DFT results

Task: estimate the rev-vdW-DF2 result for Mo(HBr)N* → MoN* + HBr* on the Mo/N-terminated β-Mo2N(001) surface.
Answer: length of the breaking Mo-Br bond in the transition state 3.22 Å, imaginary frequency of the transition state (magnitude, rigid slab) 29 cm^-1, net Bader charge of the adsorbate at the transition state -0.66 e and ZPE(TS) − ZPE(reactant state) -0.02 eV

Task: estimate the rev-vdW-DF2 result for MoOBr(a) → MoO(a) + Br(a) on the Mo(111) facet.
Answer: length of the breaking Mo-Br bond in the transition state 3.47 Å, imaginary frequency of the transition state (magnitude, rigid slab) 137 cm^-1, net Bader charge of the adsorbate at the transition state -1.20 e and ZPE(TS) − ZPE(reactant state) -0.02 eV

Q: What does rev-vdW-DF2 give for the reaction MoBr4* + SiCl3* → MoBr3* + SiBrCl3* on Si-terminated tetragonal MoSi2(112) (remark: close to its periodic image, so may depend on the cell's size; further bonds break past the saddle)?
A: The length of the breaking Mo-Br bond in the transition state is 3.40 Å, the Br–Si distance in the transition state, forming bond is 2.72 Å, the imaginary frequency of the transition state (magnitude, rigid slab) is 60 cm^-1, the net Bader charge of the adsorbate at the transition state is -1.54 e and the ZPE(TS) − ZPE(reactant state) is -0.02 eV.